Calculated properties

When an atomically thin sheet of SnZrSSe₃ is calculated with r²SCAN+SOC (remark: doubtful), the electron affinity is 6.0 eV.
We ran PBEsol on dhcp Co and found that its N(E) within ~0.2 eV of EF is 0.909 states/eV per atom, its mean Fermi speed is 3.276 10⁵ m/s, its spin polarisation near the Fermi level is -64.78 % and its maximum spin magnetic moment on a single atom is 1.593 μB. Measurements on Co (phase not stated) find an ordered moment of 1.71 μB (for Co, spin moment, 3d plus 4s, neutron diffraction).